Simulation summary

| crystal | symmetry | system | theory | remark | result |
|---|---|---|---|---|---|
| α-GaN | - | W<sub>Ga</sub> center, charge +1, spin 1, about C3v symmetry, nucleus: N with 4 Ga at 1.94 to 1.95 Å, 4.99 Å from the atom with the most spin, mean of 3 alike | hybrid DFT (HSE06) | - | isotropic ¹⁴N hfcc 0.94 MHz; nitrogen-14 anisotropic hyperfine parameter (A∥ − a)/2 0.12 MHz; ¹⁴N quadrupole coupling constant e²qQ/h 0.15 MHz; EFG asymmetry (V<sub>xx</sub> − V<sub>yy</sub>)/V<sub>zz</sub> 0.16; Voronoi spin population of the atom 0.004 electrons; PAW-sphere s spin population of the atom 0.001 electrons |
| amorphous In-Ga mixed oxide with a molar In-to-Ga ratio of 1:5 | - | O atom (bonded to 3 Ga; 2.65 Å from the defect) at interstitial H (charge +1; as a hydroxyl; nearest metals Ga at 2.4 Å, Ga at 2.5 Å, In at 2.5 Å, Ga at 2.7 Å and Ga at 3.3 Å) | DFT (r2SCAN) | not checked against measurements; a learned potential made the glass; without the cell's charged background, about 0.2 eV higher per unit of positive charge; with the core hole its sign may differ | initial-state O 1s core-level binding energy shift relative to the O average in the defect-free film 0.83 eV; O 1s binding energy shift without final-state effects, relative to the same atom in the absence of the defect 0.21 eV |
| amorphous Si3N4 with 4.3 NH2 and 4.3 NH per nm² | - | etch step (*N)3Si(NH2) + HF(g) + H2O(g) → (*N)2SiF(NH2) + *NH + H2O(g) (HF breaking the Si-N back bond, with H2O as the proton's relay), at the Si that starts bonded to N at 1.72, N at 1.75, N at 1.77 and N at 1.77 Å, whose 1.77 Å bond breaks, 1.16 nm² cell | RPBE//r2SCAN+rVV10 | r2SCAN+rVV10 missed its lab check on barriers; a higher saddle may lie on the way; a lower path may exist; its edge-sharing tetrahedra may be unusually reactive; one patch of a glass that a learned potential made; one site of one small amorphous model; the surface is metastable, as it has a lower form | barrier height relative to the separated reactants 1.11 eV |
| c-BN | - | nearest-neighbor La<sub>B</sub>–V<sub>B</sub> pair, in the lowest-lying minimum on its diffusion path | DFT (PBEsol) | not checked against measurements | P<sub>min</sub> (q = -3, E<sub>F</sub> at VBM), lowest principal value of the elastic dipole tensor P<sub>ij</sub> (P > 0 for expansion) 29.7 eV; middle principal elastic dipole moment at charge -3, Fermi level at VBM (sign convention: positive expands the crystal) 66.5 eV; largest principal value of the elastic dipole tensor in charge state -3 with the Fermi level at the VBM (positive for lattice expansion) 78.9 eV |
| amorphous form of Ga<sub>2</sub>O<sub>3</sub> | - | Ga atom (bonded to 5 O; to 4 O without the defect; 2.69 Å from the defect) at interstitial H (charge +1; as a hydroxyl; nearest metals Ga at 2.4 Å, Ga at 2.5 Å, Ga at 2.7 Å, Ga at 3.0 Å and Ga at 3.5 Å) | LAK on r2SCAN geometries | such values missed their lab check; a learned potential made the glass; includes a lasting rearrangement of the glass; the sign means little, as η is near 1 | C_Q(⁷¹Ga) -14.5 MHz |
| aqueous-phase hydrolysis of the Si–O linkage in Si(CH<sub>3</sub>)<sub>2</sub>(OH)-OSiH<sub>3</sub>, a cluster mimicking a low-dielectric-constant organosilicate, with the assistance of NH<sub>3</sub> | - | 3 added explicit waters, c(etchant) = 1 mol/L, along the associative path | r2SCAN-D4/SMD//B3LYP-D4 | this method missed its lab check | overall free-energy barrier ΔG‡ (25 °C, largest climb from the reactants or any earlier minimum) 75.8 kJ/mol; lg(k/s⁻¹) per bond from Eyring theory at 25 °C and c(etchant) = 1 mol/L -0.5 |
| low-quartz SiO<sub>2</sub> (0001) surface covered with geminal silanols at 9.7 OH groups per nm² | - | etch step (*O)SiF3 + SF4(g) → *OSF3 + SiF4(g) (SF4 breaking the last Si-O back bond; once the site has reacted with 1 HF), simulation box with 1.44 nm² in-plane area | HSE06-D3(BJ)//r2SCAN+rVV10 with a ωB97M-V cluster correction | r2SCAN+rVV10 missed its lab check on barriers; the saddle may be that of another motion | E<sub>act</sub> (from an intermediate) 1.81 eV; barrier height relative to the separated reactants 1.49 eV; reverse barrier from an intermediate 1.14 eV; overall barrier height (greatest energy of any state above any preceding one, desorption steps included) 1.81 eV |
| gas-phase dissociative ionization e⁻ + AsH(NEt2)2 → As(NEt2)2⁺ + H + 2 e⁻ | - | - | B2GP-PLYP-D3(BJ)//ωB97X-D3(BJ) | not checked against measurements | thermochemical threshold at 0 K 8.26 eV |
| pristine α-Al<sub>2</sub>O<sub>3</sub>(0001) | - | band of the C-H stretch of CH3 bonded to N (the lower in wavenumber of 2 such; 4 modes per cell) at the reacting site after the step SiMe2(NMe2)2 → SiMe2(NMe2)* + NMe2*, computational cell 1.4 nm² in area | r2SCAN+rVV10 | not checked against measurements; other bonds also changed, which the equation doesn't show; the product may have lower forms | IR intensity per cell with the field normal to the surface 120 km/mol |
| TaC | No. 225 | Ga interstitial migration | RPBE on r2SCAN geometries | not checked against measurements | activation energy for migration in three dimensions 2.62 eV; highest saddle-point energy along the Ga diffusion path relative to bulk Ga 11.37 eV; energy of the true interstitial relative to the lowest-energy configuration, in which it occupies a host site 0.51 eV; migration barrier for purely interstitial diffusion, without occupying a host lattice site 2.11 eV |
| (111)-oriented bixbyite Y<sub>2</sub>O<sub>3</sub> with a hydroxylated surface (bridging OH: 3.1 nm⁻²) | - | band of the bend of OH bonded to three Y (the higher in wavenumber of 2 such; one mode per cell) at the reacting site before the step O-H* + SiMe3(NMe2) → O-SiMe3* + HNMe2, computational cell 1.9 nm² in area | r2SCAN+rVV10 | such values missed their lab check in r2SCAN+rVV10 | harmonic frequency 572 cm⁻¹; harmonic band position after H → D exchange 423 cm⁻¹ |
| cubic In<sub>2</sub>O<sub>3</sub> | - | nearest-neighbor Hf<sub>In</sub>–O<sub>i</sub> pair, lowest-energy configuration for each charge state | DD-r2SCAN | not checked against measurements | defect relaxation volume in charge state +1 at E<sub>F</sub> = E<sub>VBM</sub> 6.6 Å3; relaxation volume ΔV<sub>rel</sub> of the +1 charge state, Fermi energy at the conduction band edge 12.3 Å3; lower bound over defect orientations of the formation energy change per unit tensile biaxial strain in the (001) plane, charge +1, Fermi level at VBM -98 meV/%; largest (most positive) strain derivative of the formation energy among defect orientations, (001) biaxial tension, charge state +1, Fermi level at the valence band maximum -46 meV/%; strain derivative of the defect formation energy for uniaxial stress along [110] (tensile strain positive), charge state +1, E<sub>F</sub> at the VBM, minimum over defect orientations -59 meV/%; formation energy change per unit tensile strain under [110] uniaxial stress, highest value over orientations, q = +1, E<sub>F</sub> at the valence band maximum -5 meV/% |
| aqueous [NbO(C2H3O2)(C2H4O2)(OH)2(H2O)] | - | distorted octahedral, singlet, ligand bound by 2 carboxyl O, protonated at carboxyl O; ligand, in any protonation state: acetate | ωB97M-V/SMD//B3LYP-D4 with no outer waters | - | net atomic charge of the most positive H from IAO population analysis 0.434 e |
| Ga_Si near the Si<sub>3</sub>N<sub>4</sub>/Al<sub>0.25</sub>Ga<sub>0.75</sub>N polar-face interfaces | - | 4.0 Å into amorphous Si<sub>3</sub>N<sub>4</sub> from interface 1 (metal-polar Al<sub>0.25</sub>Ga<sub>0.75</sub>N(0001)/Si<sub>3</sub>N<sub>4</sub>), site bonded to 4 N | HISS | one site in one model; a metastable level in HSE06; the same calculation in HSE06 missed its lab check | Fermi level position above the Al<sub>0.25</sub>Ga<sub>0.75</sub>N VBM where the stable charge state changes between 0 and -1 1.24 eV |
| amorphous In-Zn oxide (In:Zn = 1:3) | - | O atom (bonded to 1 In and 3 Zn; 3.01 Å from the defect) at an O vacancy (charge +2; the missing O was bonded to 2 In and 1 Zn; nearest metals In at 2.4 Å, In at 2.4 Å, Zn at 2.7 Å, Zn at 3.0 Å and Zn at 3.4 Å) | HSE06 on r2SCAN geometries | such values missed their lab check; a learned potential made the glass | nuclear quadrupole coupling constant C_Q of ¹⁷O 2.47 MHz |
| O3 adsorbed on Ru(0001) precovered with 3.1 Me-amd per nm² | - | 1.59 nm² cell, Me-amd: N,N'-dimethylacetamidinate | RPBE//rev-vdW-DF2 | the same calculation in rev-vdW-DF2 missed its lab check on clean surfaces; includes a transfer of charge that depends on the cell, and is probably overstated; an adsorbed state may be short-lived; only a state on top of the layer, and a chemisorbed one may have been missed; it may split as it lands | adsorbate binding energy (negative = attractive) -1.22 eV |